- interstitial H at the (211) twin boundary in C11b WSi2, one solute atom per 0.85 nm²: r2SCAN (remark: not checked against measurements) lowest segregation energy relative to an interstitial site in bulk WSi₂ (negative = favored) -0.81 eV
- interfacial O interstitial in the coincidence cell of tetragonal WSi₂(110) on Ta-terminated WC-type TaN(0001), most stable interstitial site, one solute atom per 0.71 nm², matched at 4:9 surface cells, rotated by 0.2°, TaN strained by 3.1% and 2.3%: r2SCAN (remark: not checked against measurements; an idealized interface, with no sites tried inside the TaN) segregation energy relative to an interstitial site in bulk WSi₂ (negative = favourable) -4.51 eV
- interstitial N at the coincidence interface of tetragonal WSi2(110) with N-terminated TiN(111), most stable interstitial site, one solute atom per 0.71 nm², matched at 4:9 surface cells, rotated by 0.2°, TiN strained by 1.2% and 0.4%: r2SCAN (remark: not checked against measurements; an idealized interface, with no sites tried inside the TiN) segregation energy relative to an interstitial site in bulk WSi₂ (negative = favourable) -3.75 eV